First-principles data

Task: estimate the PBEsol on HSE06 geometries result for an O vacancy with added S (charge +6; 2.8 Å into the amorphous InGaZnO4 from the interface; nearest its centre are S at 0.0 Å, O at 1.5 Å and O at 1.5 Å) in a stack of a-SiO2 on a-InGaZnO4 (remark: atoms' shifts narrowly missed their lab check; one small model of the interface; includes a wider rearrangement of the stack; an unsure alignment; atoms move off their sites; the passivant doesn't stay bonded at the defect).
Answer: initial-state O 1s core-electron binding energy shift (ΔCEBE) induced by the defect on one atom lying 1.5 Å from its centre, the lower in value of 2 classes at that radius 1.67 eV, defect-induced chemical shift of the oxygen 1s binding energy (initial state, one atom, higher-valued of 2 environments at 1.5 Å from the defect centre) 1.74 eV, O 1s ΔBE due to the defect (initial state, single atom, r = 1.6 Å from the defect centre) 2.10 eV, Zn 2p ΔBE due to the defect (initial state, single atom, r = 3.1 Å from the defect centre) 0.49 eV, Ga 2p ΔBE due to the defect (initial state, single atom, r = 3.1 Å from the defect centre) 1.23 eV and O 1s ΔBE due to the defect (initial state, single atom, r = 3.2 Å from the defect centre) -0.32 eV

Q: What does PBEsol on HSE06 geometries give for an O vacancy with 2 N in place of 2 O beside it (charge +3; spin moment 1 μB; 0.8 Å into the amorphous Al2O3 from the interface; nearest its centre are N at 0.2 Å, N at 1.3 Å and Al at 1.9 Å) in a stack of a-Al2O3 on a-InGaZn4O7 (remark: atoms' shifts narrowly missed their lab check; one small model of the interface; includes a wider rearrangement of the stack; atoms move off their sites)?
A: The O 1s ΔBE due to the defect (initial state, single atom, r = 3.3 Å from the defect centre) is 0.80 eV, the O 1s ΔBE due to the defect (initial state, single atom, r = 3.4 Å from the defect centre) is 0.31 eV, the O 1s ΔBE due to the defect (initial state, single atom, r = 3.5 Å from the defect centre) is 0.69 eV, the O 1s ΔBE due to the defect (initial state, single atom, r = 3.6 Å from the defect centre) is 0.76 eV, the initial-state O 1s core-electron binding energy shift (ΔCEBE) induced by the defect on one atom lying 3.7 Å from its centre, the lower in value of 2 classes at that radius is 0.61 eV and the defect-induced chemical shift of the oxygen 1s binding energy (initial state, one atom, higher-valued of 2 environments at 3.7 Å from the defect centre) is 0.93 eV.